First-principles data

## cubic Ba2MgWO6(100)/cubic BaTe(100) junction
r2SCAN+rVV10 with HSE06 band edges results
valence offset (film less substrate): -2.84 eV
conduction offset (film less substrate): -0.597 eV

## monoclinic Al2O3(100)/rhombohedral KDyS2(0001) interface
r2SCAN+rVV10 results
work of separation: 0.200 J/m²
shortest distance across: 2.90 Å
interface dipole: 0.372 eV

## cubic CdTe(110)/tetragonal ScVO4(101) junction
r2SCAN+rVV10 with HSE06 band edges results
valence offset (film less substrate): 2.58 eV
conduction offset (film less substrate): -0.266 eV

## triclinic Ca2V2O7(001)/tetragonal Na2HgO2(110) interface
r2SCAN+rVV10 results
work of separation: 0.767 J/m²
shortest distance across: 2.15 Å
interface dipole: 1.04 eV

## P3121 Se(10-10) on Fm-3m CaF2(110), fit 2
r2SCAN+rVV10 results
work of separation: 0.262 J/m²
shortest distance across: 2.84 Å
interface dipole: 0.0706 eV

## I-42m Cu2ZnGeS4(001) on Pnma SrH2(100)
r2SCAN+rVV10 results
work of separation: 1.08 J/m²
shortest distance across: 1.58 Å
interface dipole: 0.717 eV

## Pbcn FeAl3Si2(001) on P42/mnm GeO2(100), fit 2
r2SCAN+rVV10 results
remark: this method failed a lab check: work of separation
work of separation: 2.93 J/m²

## ZrO2 with an In3Zr overlayer
DFT-r2SCAN results
remark: a learned potential made the glass
work function of the parted electrode: 3.77 eV
unrelaxed work of separation: 1.22 J/m²

## ordered TiGe0.25Si1.75 (space group #24)
DFT-r2SCAN results
net magnetic moment: 0.00 μB per atom

## 1L-ZrNI/1L-MoSe2
HSE06 with r2SCAN's spin-orbit shift results
calculated lower sheet's gap: 1.79 eV
calculated upper sheet's gap: 1.17 eV

## trigonal Co2AlSi2(0001) on top of hexagonal CdSe(11-20)
r2SCAN+rVV10 with HSE06 band edges results
remark: this method failed a lab check: a barrier's change between two metals on one substrate
electron barrier: -0.216 eV
hole barrier: 1.67 eV

## rhombohedral InSe(0001)/C-type Lu2Si2O7(010) junction
r2SCAN+rVV10 with HSE06 band edges results
valence offset (film less substrate): 1.02 eV
conduction offset (film less substrate): -4.58 eV

## chalcopyrite BeSiAs2 (space group #122)
DFT-r2SCAN results
volume: 19.0 Å³ per atom

## Al0.9Tm0.1O1.5 on top of GaN
r2SCAN with hybrid band edges results
remark: a learned potential made the glass; this method failed a lab check: barrier for electrons; 4f levels left out
electron barrier: 2.50 eV

## AlOCl on SnSb2Te4
HSE06 with r2SCAN's spin-orbit shift results
calculated lower sheet's gap: 0.585 eV
calculated upper sheet's gap: 7.51 eV

## Zr(0001) on top of YF3(001)
r2SCAN+rVV10 with HSE06 band edges results
electron barrier: 3.16 eV